Calculated properties

Formula; System; Theory; Remark; Result
bare W(110); "reaction AcOH → C2H3O2* + H* (by C-H scission; AcOH = acetic acid), 1.13 nm² cell"; rev-vdW-DF2//r2SCAN+rVV10; "r2SCAN+rVV10 missed its lab check on barriers; the adsorbed molecule has a nearly broken bond"; reaction barrier from the adsorbed state 0.86 eV
otherwise H-covered Si(001)-2×1; "reaction SiH2* → Si* + H2(g) (elimination from an adsorbed fragment; the group's H leaves with one of its own H atoms) bridging neighbouring atoms of two dimers in one row (Si and Si), 2.36 nm² cell"; rev-vdW-DF2//r2SCAN+rVV10; not checked against measurements; "barrier height 1.85 eV; Eb,rev referenced to the adsorbed products 0.73 eV"
α-quartz SiO2(0001) slab at a geminal hydroxyl coverage of 9.7 OH/nm²; etch step (*O)2SiF2 + Cl2(g) → (*O)SiClF2 + *OCl (Cl2 breaking the Si-O back bond), simulation cell of 1.44 nm²; RPBE//r2SCAN+rVV10; "r2SCAN+rVV10 missed its lab check on barriers; a lower path may exist"; "activation energy Ea with respect to the adsorbed reactant state 2.96 eV; saddle-point energy relative to the separated-reactant asymptote 3.01 eV; overall Ea (max. rise from any state to a later state) 3.01 eV"
Cl-covered Si(001)-2×1, strained by −1.5% in its plane; "reaction C (second layer) + Si (top layer) → C (top layer) + Si (second layer) (direct exchange between the top two layers; the two bonded atoms swap places directly, with no adatom or vacancy to help), 2.29 nm² cell"; RPBE//r2SCAN+rVV10; not checked against measurements; "barrier height 3.37 eV; reverse reaction barrier measured from an intermediate 2.05 eV"
clean (001) surface of germanium with 2×1 periodicity; reaction P (adatom) + Ge (top layer) → P (top layer) + Ge (adatom) (an adatom's exchange into the top layer), A = 2.56 nm² per surface cell; HSE06-D3(BJ)//r2SCAN+rVV10; "not checked against measurements; its electronic state is in doubt"; "barrier height 0.55 eV; barrier for the reverse reaction 0.61 eV"
β-Si3N4(0001) slab carrying 6.0 OH and 6.0 NH surface groups per nm²; reaction O-H* + Ru(EtCp)(dmpd) → O-Ru(dmpd)* + EtCpH (Ru(EtCp)(dmpd) = (2,4-dimethylpentadienyl)(ethylcyclopentadienyl)ruthenium), A = 1.50 nm² per cell; rev-vdW-DF2//r2SCAN+rVV10; "r2SCAN+rVV10 missed its lab check on barriers; the slab has a lower form"; "reaction barrier from the adsorbed state 1.57 eV; ΔE‡ relative to the separated reactants 0.70 eV"
(111) surface of germanium with every outermost atom terminated by a single fluorine atom; "etch step (*Ge)2GeF2 + HF(g) → (*Ge)GeF3 + *GeH (HF breaking the Ge-Ge back bond; once the site has reacted with 1 F2), simulation cell of 1.25 nm²"; rev-vdW-DF2//r2SCAN+rVV10; "r2SCAN+rVV10 missed its lab check on barriers; an adsorbed atom starts beneath the surface; other bonds change too"; "activation energy Ea with respect to the adsorbed reactant state 1.05 eV; saddle-point energy relative to the separated-reactant asymptote 0.75 eV; reverse activation barrier 0.60 eV; overall Ea (max. rise from any state to a later state) 1.05 eV"
otherwise hydrogen-terminated Si(110) surface; "reaction Si2H5* → SiH* + SiH4(g) (elimination from an adsorbed fragment; the group's SiH3 leaves with one of its own H atoms) at two bonded surface atoms (Ge-Si2H5 and Ge-H), A = 1.25 nm² per surface cell"; HSE06-D3(BJ)//r2SCAN+rVV10; "not checked against measurements; no saddle was found"; barrier height 2.12 eV